formula & space group & system & theory & remark & result \\
\hline
La$_{3}$Sn intermetallic & #221 & - & DFT-r2SCAN & - & density of states within about 0.2 eV of the Fermi energy 1.376 states/eV per atom; average v$_{F}$ 3.365 10⁵ m/s; modulus of rigidity (Hill average) 23.68 GPa; E$_{Hill}$ 60.24 GPa; elastic stiffness constant C$_{11}$ 67.79 GPa; elastic stiffness constant C$_{12}$ 32.19 GPa \\
palladium platinum sulfide (PdPtS$_{2}$) & #47 & Pmmm order with 33% unlike pairs & DFT-PBE & - & E$_{form}$ -0.40 eV atom⁻¹ \\
Ca$_{2}$FeMoBi$_{4}$ intermetallic & #115 & - & DFT-PBEsol & - & density of states within about 0.2 eV of the Fermi energy 0.690 states/eV per atom; spin polarisation near the Fermi level -18.55 %; maximum local spin moment 2.456 Bohr magnetons \\
W$_{2}$Ta$_{2}$Ge$_{3}$Si$_{5}$ & #6 & - & DFT-r2SCAN & - & density of states within about 0.4 eV of the Fermi energy 0.240 states/eV per atom \\
chromium tantalum oxide (CrTaO$_{4}$) & #109 & - & DFT-PBEsol & doubtful & conduction-band effective mass 0.92 m_e \\
RbAlSiO4 & P63 & -3% uniaxial strain along [11-20] & HSE06@PBE & - & calculated E$_{g}$ 6.33 eV \\
niobium tungsten molybdenum sulfide (NbWMo$_{2}$S$_{8}$) & #25 & at 1.5 GPa & PBE+D3(BJ) & - & length of lattice vector a 3.176 Å; b-axis lattice constant 11.74 Å; lattice parameter c 5.506 Å; volumetric mass density 5.866 g/cm3; average nearest-neighbour interatomic distance 2.403 Å; smallest first-neighbour distance of sulfur 2.399 Å \\
4H-SnS$_{2}$ & - & - & PBE+D3 & - & modulus of rigidity (Hill average) 22.73 GPa; E$_{Hill}$ 56.35 GPa; energy relative to the Fd-3m phase -6.08 meV per atom \\